Simulation summary

With the study of adsorption in HSE06+D4 (starting from r2SCAN's structures), we obtain for a (010)-oriented surface of CuMgGaSe3 (Cc) (slab: large) an energy of adsorption of CO from the D4-corrected HSE06 hybrid functional of -0.63 eV.
Calculations on Ga5Al3GeO14 (R3) with DD-r2SCANH with spin-orbit coupling yield a calculated E_g of 6.67 eV.
With r2SCAN, we obtain for a neutral V_N center in TiNb7N12 (Pmm2) (N-rich) a formation energy E_f of 1.10 eV.
Calculations on Li2HgIn2S5 (Cm) with r2SCAN yield a modulus of rigidity (G) of 17 GPa and a Young's modulus of elasticity of 44 GPa.
With r2SCAN+rVV10, we obtain for MoN2 (R-3m) a total magnetic moment per atom of 0.00 μ_B/atom.
With r2SCAN+U, we obtain for CuMg4O5 (Pnnm) an E_f of -2.57 eV atom⁻¹.
With r2SCAN, we obtain for TiCuGe (P-62m) a volume per atom of 14.5 Å3/atom.
With r2SCAN, we obtain for Sc2Nb5Ga3Al20 (Amm2) a D_calc of 4.46 g cm⁻³, an energy relative to the most stable decomposition products of 28 meV per atom, a cohesive energy (E_coh) of 4.45 eV atom⁻¹ and a density of states at the Fermi level of 0.18 per eV per atom.
With r2SCAN, we obtain for Ge11Ir5O32 (Pmm2) a B_0 of 265 GPa.
With PBEsol, we obtain for KTlLa4O4Te3 (I4mm) an E_f of -2.46 eV atom⁻¹.
Calculations on Ta2S (P4/nmm) with r2SCAN+D4 yield an E_f of -0.69 eV atom⁻¹.
With r2SCAN+U, we obtain for Ni18Rh2O21 (C2/m) an E_f of -1.17 eV atom⁻¹.
With r2SCAN, we obtain for CuZn14Ga3Al6TaV7N32 (P1) a volume per atom of 11.3 Å3/atom.
Calculations on In2ThI6 (P21/c) with r2SCAN+rVV10 yield a volume per atom of 42.6 Å3/atom.
With r2SCAN, we obtain for Sc2Co3Al9 (C2/c) an E_f of -0.54 eV atom⁻¹.
Calculations on ordered W0.5Mo0.5S2 (Pnma) with r2SCAN+rVV10 yield a volume per atom of 18.1 Å3/atom.
With r2SCAN+rVV10, we obtain for Sc31As10S30 (P-1) an E_f of -1.99 eV atom⁻¹.
With HSE06, we obtain for CaYGaO4 (Pnma) an E_f of -2.83 eV atom⁻¹.
With r2SCAN, we obtain for Be2GaPN4 (Pnma) a modulus of rigidity (G) of 162 GPa and a Young's modulus of elasticity of 391 GPa.
With r2SCAN, we obtain for a (221)-oriented surface of L21 Pd2MnAl a surface formation energy of 1.60 J/m^2.
With r2SCAN, we obtain for Zr3SnO7 (Pmmn) a D_calc of 6.15 g cm⁻³, an energy relative to the most stable decomposition products of 57 meV per atom and a cohesive energy (E_coh) of 6.92 eV atom⁻¹.
Calculations on Bi3Mo4Sb3Te8 (P3) with r2SCAN+D4 yield a total magnetic moment per atom of 0.00 μ_B/atom.
Calculations on ordered CsTe0.75Se0.25 (P2/m) with r2SCAN+rVV10 yield an E_f of -1.12 eV atom⁻¹.
With r2SCAN+rVV10, we obtain for ordered In0.3Al0.7Sb (C222) a D_calc of 4.74 g cm⁻³, an energy relative to the most stable decomposition products of 5 meV per atom and a cohesive energy (E_coh) of 3.33 eV atom⁻¹.
With r2SCAN+rVV10, we obtain for Ba2MgIr2 (C2/m) a B_0 of 48 GPa.
Calculations on LiCa7Mg15GaO24 (P3m1) with PBE0 yield a D_calc of 3.62 g cm⁻³ and an energy relative to the most stable decomposition products of 97 meV per atom.
Calculations on Ti2(CN2)N2 (I4/mmm) with r2SCAN yield an E_f of -1.05 eV atom⁻¹.
With r2SCAN+D4, we obtain for Bi4AuTe3 (R-3m) an energy relative to the most stable decomposition products of 19 meV per atom and a density of states at the Fermi level of 0.29 per eV per atom.
Calculations on DyTm3O6 (Ibca) with r2SCAN yield a modulus of rigidity (G) of 73 GPa and a Young's modulus of elasticity of 190 GPa.
With r2SCAN, we obtain for a (110)-oriented surface of Tm3Al5O12 garnet a surface formation energy of 2.39 J/m^2.
Calculations on La4C5 (Pbam) with r2SCAN yield an E_f of -0.30 eV atom⁻¹.
Calculations on ZrPtSi (Pnma) with r2SCAN yield an E_f of -1.24 eV atom⁻¹.